DFT results

Q: What does scalar-relativistic ωB97M-V give for a free pair of neutral hydrogen and bismuth atoms (lowest-lying state found, central collision (b = 0), energy in the centre-of-mass frame) (remark: not checked against measurements)?
A: The distance of closest approach (at 300 eV) is 0.3903 Å, the distance of closest approach (at 1000 eV) is 0.2321 Å and the distance of closest approach (at 3000 eV) is 0.1349 Å.

Task: estimate the BEEF-vdW on rescaled rev-vdW-DF2 geometries result for one fluorine atom incorporated in delta-phase Ni2Si at the silicon lattice site 0.6 Å below the (100) surface terminated by nickel (fluorine atom shifts off its nominal site on relaxing, crystal axes b < a < c) (remark: the same calculation in rev-vdW-DF2 missed its lab check on pure metals).
Answer: segregation energy (from the like site 3.5 Å deep, negative if this site is favored) -2.17 eV

Task: estimate the PBE0-D3(BJ)//ωB97X-D3(BJ) result for the gas-phase ion-pair formation e⁻ + CH2FCHF2 → CH2FCHF⁺ + F⁻ + e⁻ (parent molecule: 1,1,2-trifluoroethane) (remark: not checked against measurements).
Answer: thermochemical threshold energy at 0 K 10.20 eV

Q: What does ωB97M-V//ωB97X-D3(BJ) give for the gas-phase ion-pair formation e⁻ + HfCp(NMe2)3 → Hf(NMe2)3⁺ + Cp⁻ + e⁻ (remark: not checked against measurements)?
A: The thermochemical threshold energy at 0 K is 7.91 eV.

Q: What does harmonic transition-state theory on r2SCAN+rVV10//rev-vdW-DF2 give for the reaction Ti(CH3CH(CH3)O)2* → Ti(CH3CH(CH3)O)* + CH3CH(CH3)O* on Al-terminated Al3Ti(110) (remark: the same calculation in rev-vdW-DF2 missed its lab check on barriers; may include the slab's own magnetism; the program warned about an electronic state)?
A: The log10 of the forward rate constant in s⁻¹ (200 °C) is 0.2, the log10 of the forward rate constant in s⁻¹ (300 °C) is 2.4 and the log10 of the forward rate constant in s⁻¹ (400 °C) is 4.0.

Q: What does HSE06 on r2SCAN geometries give for a Zn atom (neighbours O at 2.01, 2.01, 2.05 and 2.12 Å; nearest metal Ga at 2.68 Å; 2.0 Å from the defect) at an O vacancy (charge +1; the missing O was bonded to 2 Ga and 1 Zn; nearest metals Ga at 1.8 Å, Zn at 2.0 Å, Ga at 2.6 Å, Ga at 3.0 Å and Zn at 3.5 Å) in amorphous InGaZnO4 generated with a cooling rate of 3 K/ps (remark: a learned potential made the glass; this form is never the stable one in HSE06)?
A: The net s spin on the atom (in its PAW sphere) is 0.009 electrons, the net p spin on the atom (in its PAW sphere) is 0.012 electrons and the net d spin on the atom (in its PAW sphere) is 0.005 electrons.

Q: What does transition-state theory on ωB97M-V//r2SCAN+rVV10 give for the reaction O-H* + Ru(tmm)(CO)3 → O-Ru(CO)3(tmm·H)* (Ru(tmm)(CO)3 = tricarbonyl(trimethylenemethane)ruthenium) at a full inhibitor layer of pyridine (bound by pyridine + H* → C5H6N*; 1.4 per nm²), less one molecule per cell, on amorphous TiO2 with 4.1 OH per nm² (1.46 nm² cell, gas at 10 Pa) (remark: not checked against measurements; one patch of a glass that a learned potential made; with estimated vibrations)?
A: The Arrhenius activation energy of the reaction from the adsorbed state (250 °C) is 1.10 eV, the log10 of the rate constant of the reaction from the adsorbed state in s⁻¹ (250 °C) is 2.1, the log10 of the reverse rate constant in s⁻¹ (250 °C) is -0.2 and the log10 of the forward rate per site in s⁻¹, ignoring the reverse reaction (250 °C) is -5.7.

Q: What does r2SCAN+rVV10 give for La-doped t-HfO2 (P42/nmc) with 6.25% cation substitution, 1.56% charge-compensating and 1.56% uncompensated O vacancies per O site (fully relaxed, single Hf30La2O62 SQS) (remark: not checked against measurements; the tetragonal cell is distorted, and is tetragonal only on average)?
A: The mean optical permittivity is 4.87.

Task: estimate the r2SCAN+rVV10 result for an inhibitor layer of ethanol (bound by EtOH → C2H5O* + H*, opening a bond of the surface) on 2×1-reconstructed Si(100) with both atoms of each dimer terminated by one H apiece (grafting density 0.8 molecules/nm², 1.18 nm² simulation cell) (remark: this layer may not form).
Answer: mean length of the O-Si bonds to the surface 1.65 Å, mean Bader charge of a molecule's largest adsorbed fragment -0.84 e and change in the cell's dipole moment from the uninhibited surface (positive if its positive end points outward) 0.18 e Å

Q: What does HSE06 on r2SCAN geometries give for an In atom (bonded to 6 O; 3.87 Å from the defect) at interstitial H (charge -1; as H on metal; nearest metals Zn at 1.6 Å, In at 2.0 Å, Zn at 2.8 Å, Zn at 3.5 Å and Zn at 3.6 Å) in a-InGaZnO (In:Ga:Zn = 2:1:2) (remark: such values missed their lab check, which had only other elements; a learned potential made the glass; usually not the lowest form at this charge)?
A: The quadrupole coupling C_Q of ¹¹⁵In is -131 MHz.

Q: What does ωB97M-V//ωB97X-D3(BJ) give for gaseous ZrOBr (name: bromooxozirconium) (remark: not checked against measurements)?
A: The vertical ionization energy is 7.19 eV, the adiabatic ionization energy is 7.10 eV and the vertical electron affinity is 1.51 eV.

Task: estimate the r2SCAN+rVV10//rev-vdW-DF2 result for CCHC* dissociation into CHC* and C* on Rh(211) (remark: the same calculation in rev-vdW-DF2 missed its lab check; the slab's lower magnetic state isn't used).
Answer: activation barrier from the adsorbed reactant 1.00 eV

Task: estimate the PBEsol ΔSCF on HSE06 geometries result for an O atom (bonded to 3 Hf at 2.09 to 2.11 Å; 2.2 Å into the amorphous HfO2 from the interface) in a stack of amorphous HfO2 on amorphous InGaZnO4 (remark: atoms' shifts narrowly missed their lab check; one small model of the interface; the band offset between the layers probably has the wrong sign).
Answer: core-level O 1s binding-energy shift (relative to the mean line inside the amorphous InGaZnO4) -0.76 eV, initial-state part of the O 1s shift (relative to the mean line inside the amorphous InGaZnO4) -0.89 eV and final-state (screening) part of the O 1s shift (relative to the mean line inside the amorphous InGaZnO4) 0.13 eV

Task: estimate the PBEsol on HSE06 geometries result for N at an interstitial site in β-gallium(III) oxide (space group C2/m) (charge +2, spin 1/2, about C1 symmetry, nucleus: Ga with 6 O at 1.91 to 2.17 Å, 3.28 Å from the atom with the most spin).
Answer: quadrupole coupling eQVzz/h of ⁶⁹Ga 23.1 MHz and net spin on the atom (in its Voronoi cell) 0.009 electrons

Task: estimate the rev-vdW-DF2 result for the reaction CHNH* → CNH* + H* on Si-terminated MnP-type RhSi(011) (axes b < a < c) (remark: this method missed its lab check).
Answer: activation barrier from the adsorbed reactant 1.21 eV

Task: estimate the r2SCAN ΔSCF result for an O atom (neighbours Ga at 1.84 Å (which has 4 O), In at 2.13 Å (6 O), In at 2.27 Å (6 O); 3.88 Å from the defect) at an O vacancy holding one H (charge +1; as H on metal; the missing O was bonded to 1 In, 1 Ga and 1 Zn; nearest metals Ga at 1.8 Å, Zn at 2.0 Å, In at 2.5 Å, Zn at 3.3 Å and In at 3.8 Å) in a-InGaZnO (In:Ga:Zn = 5:1:6) (remark: not checked against measurements; a learned potential made the glass; without the cell's charged background, about 0.2 eV higher per unit of positive charge).
Answer: core-level O 1s binding-energy shift (relative to its element's mean in the defect-free film) 0.11 eV

Task: estimate the DFT (r2SCAN) result for the antipolar Pbca phase of Hf0.5Zr0.5O2 with Ca substituted on 3.12% of the cation sites and 1.56% of the O sites vacant for charge compensation (in-plane lattice fixed to the polar phase's (001) plane at +1% biaxial strain, most stable orientation of this phase, one Zr16Hf15CaO63 special quasirandom structure) (remark: not checked against measurements).
Answer: shortest edge of the pseudocubic cell 5.002 Å, middle edge of the pseudocubic cell 5.106 Å and longest edge of the pseudocubic cell 5.322 Å

Task: estimate the ωB97X-D3(BJ) result for the gas-phase reaction SiHCl3 + H2O2 → SiCl3OOH + H2.
Answer: Si-O distance (new bond in the first product) 1.66 Å, Si-O Mayer bond order (new bond in the first product) 1.26, Hirshfeld charge on the Si in the first product 0.39 e, H-H distance (new bond in the second product) 0.76 Å and H-H Mayer bond order (new bond in the second product) 1.00

Task: estimate the DFT (r2SCAN) result for an O atom (bonded to 4 In at 2.12 to 2.30 Å) in In2O3 (amorphous) (quenched sample no. 3, free of defects) (remark: such values missed their lab check; a learned potential made the glass).
Answer: quadrupole coupling C_Q of ¹⁷O -1.76 MHz and field-gradient asymmetry η 0.89

Task: estimate the DLPNO-CCSD(T)/CBS//B3LYP-D4 plus ωB97M-V/SMD solvation result for Si(NH2)3(NHSiH3) + H3PO4 → SiH3(NH2) + Si(NH2)3(OP(O)(OH)2) in aqueous solution (solutes in molecular (undissociated) form, 1 M in pure water, implicit solvation only) (remark: checked against only a few measurements).
Answer: Gibbs energy of reaction at 25 °C -73.0 kJ/mol

Task: estimate the DFT (r2SCAN) result for an O atom (neighbours Zn at 1.83 Å (which has 3 O), Zn at 1.92 Å (4 O), In at 2.12 Å (6 O), Zn at 2.50 Å (5 O); 3.26 Å from the defect) at an O vacancy holding one H (charge +1; as H on metal; the missing O was bonded to 1 In and 2 Zn; nearest metals Zn at 1.8 Å, In at 2.0 Å, Zn at 3.0 Å, Zn at 3.1 Å and Ga at 3.1 Å) in a-InGaZnO (In:Ga:Zn = 1:1:4) (remark: such values missed their lab check; a learned potential made the glass).
Answer: quadrupole coupling C_Q of ¹⁷O 3.80 MHz and field-gradient asymmetry η 0.20

Task: estimate the hybrid DFT (HSE06) result for (Ga, Nb) co-doped monoclinic ZrO2 (P21/c) with 6.25% Ga and 6.25% Nb on the cation sites (fully relaxed, single Zr28Ga2Nb2O64 SQS).
Answer: mean static permittivity (at fixed strain) 20.3, lowest principal static permittivity (at fixed strain) 16.8, middle principal static permittivity (at fixed strain) 21.2 and highest principal static permittivity (at fixed strain) 23.0

Task: estimate the rev-vdW-DF2 result for Al adatom layer on the (0001) face of ruthenium (cell cross-section 1.02 nm^2) (remark: not checked against measurements; lies above a mixture of thinner and denser layers in rev-vdW-DF2).
Answer: mean formation energy per adsorbate (3.9 per nm², against Al(s)) -0.94 eV, mean formation energy per adsorbate (5.9 per nm², against Al(s)) -1.10 eV and mean formation energy per adsorbate (7.9 per nm², against Al(s)) -1.09 eV

Q: What does hybrid DFT (HSE06) give for O interstitial in amorphous In-Ga-Zn-O (In:Ga:Zn = 4:2:3) (at a site where it rests at charge 0 as a peroxide ion, with O bonded to Zn at 1.91 Å, Zn at 2.05 Å, and O bonded to In at 2.13 Å, In at 2.28 Å, In at 2.52 Å) (remark: a learned potential made the glass; not checked against measurements, and a related check on crystals missed; a single hole may be bound too weakly; one site in one model)?
A: The effective correlation energy U is -1.54 eV.